DFT results

| crystal | theory | remark | thermochemical threshold energy at 0 K [eV] |
|---|---|---|---|
| ionizing collision of an electron with a free MoF6 molecule producing MoF5 + F⁺ + 2e | r²SCAN-D4//ωB97X-D3(BJ) | not checked against measurements | 21.69 |